Simulation summary

formula, space group, theory, result
Ca2La2Ir, "P4/mmm, #123", DFT (r2SCAN), unscreened plasma energy of free electrons 2.78 eV; least unscreened plasma energy over polarisations 2.56 eV; lowest plasmon 10.42 eV; plasmonic quality −ε1/ε2 at 633 nm 0.18; sunlight absorbed by an opaque piece 43 %; daylight through a 10 nm film 34 %
Sr2Rh2Cu, Immm, DFT (r2SCAN), field gradient Vzz (Cu) -4.06 ×10²¹ V/m²; field gradient's asymmetry (Cu) 0.96; quadrupole coupling size (Cu) 21.6 MHz; highest NQR line (Cu) 12.3 MHz
BiCo2BP2O10, "P21/m, #11", r2SCAN+U, hole mass (along b) 8.0 m_e; hole mass (at 2° from c) 10 m_e; hole mass (at 2° from the normal to the bc plane) 13 m_e
LaAu8Al4, "I4/mmm, #139", DFT (r2SCAN), "electrons per atom (filled shells, La 5d) 2.3; band centre from the Fermi level (filled shells, La 5d) -3.29 eV; electrons per atom (filled shells, La 4f) 0.2; band centre from the Fermi level (filled shells, La 4f) -2.97 eV; electrons per atom (filled shells, Au 5d) 9.6; band centre from the Fermi level (filled shells, Au 5d) -5.06 eV"